DFT results

WZnAl2 (space group No. 119) | r2SCAN | lowest zone-center optical phonon frequency (negative if imaginary): 137.6 1/cm